Computed values

PBEsol predicts that the GaAl3Sb4(11-20) surface (R3m, no. 160) (10.9-Å-thick slab) has an electron affinity χ of 4.35 eV.
PBEsol predicts that LiH2N (Fddd, no. 70) has an ω_max(Γ) of the simulation cell of 3391 cm-1.
HSE06@PBE predicts that the SiO2(110) surface (I-4, no. 82) (18.8-Å-thick slab) has a computed E_g of 5.67 eV. Experimentally, bulk SiO2 (amorphous, fused silica) has a band gap of 9.0 eV (298 K).
LDA gives the (010) surface of Pt2AuAg (C2/m) (8.4 Å film) a density of states within about 0.2 eV of the Fermi energy of 0.763 states/eV per atom.
LDA predicts that As substituting for S (site 4 of 4) in Mo3ReS8 (Pmm2) (1 in 16) has a density of states within about 0.4 eV of the Fermi energy of 0.282 states/eV per atom.
PBEsol predicts that Fe-site Zn (ZnFe) in FeCo2Ni (P4/mmm, no. 123) (doped with 25% zinc) has an a of 3.467 Å, a c-axis lattice parameter of 3.544 Å, an average distance from the dopant site to its 12 nearest neighbors of 2.488 Å and a relative change in volume per atom of 0.693 %.
optB88-vdW predicts that the Ti3NbN4(100) surface (I4/mmm, no. 139) (10.7-Å-thick slab) has a density of states within about 0.2 eV of the Fermi energy of 0.444 states/eV per atom.
rev-vdW-DF2 gives a sheet of 1T-HfS2 (P-3m1) (2 layers) an energy of cleavage of 0.36 J m-2.
PBE+D2 predicts that the MoGeSi(110) surface (I4mm, no. 107) (6.9-Å-thick slab) (remark: doubtful: it includes the strain energy of another functional's geometry) has a surface energy σ of 2.49 J m-2.
PBE gives Mn-site Cu (CuMn) (next to 2 N) in Mn6Ga2CN (P4/mmm, no. 123) (doped with 8.33% copper) a density of states within about 0.4 eV of the Fermi energy of 0.743 states/eV per atom, a spin polarization ratio near the Fermi energy of -26.49 %, a M_tot per cell of 14.36 Bohr magnetons and a largest single-site spin moment (m_max) of 1.844 Bohr magnetons.
PW91 gives Sb-site Mo (MoSb) in Na3SbSeS3 (R3m, no. 160) (1 out of 4) (remark: doubtful: it includes the strain energy of another functional's geometry) an energy of substitution of -1.08 eV.
PBE predicts that the NbMoAs2(010) surface (P21/m, no. 11) (5.2-Å-thick slab) has a density of states within about 0.2 eV of the Fermi energy of 0.532 states/eV per atom.
PBEsol gives the Ta2O5(010) surface (Cmmm, no. 65) (6.6-Å-thick slab) (remark: doubtful: it includes the strain energy of another functional's geometry) a surface energy σ of 0.81 J m-2.
PBEsol gives the Zr3Ga2(100) surface (P4/mbm, no. 127) (3.6-Å-thick slab) an avg. NN distance r_NN of 2.779 Å, a distance between the top and bottom atomic planes of the slab of 2.175 Å and a shortest interatomic distance of 2.673 Å.
PBE+SOC predicts that a sheet of Mo2SeSTe2 (remark: doubtful) has an electron affinity χ of 3.49 eV.
HSEsol gives the Y3AlN4(11-20) surface (R-3m, no. 166) (6.7-Å-thick slab) a computed E_g of 1.86 eV.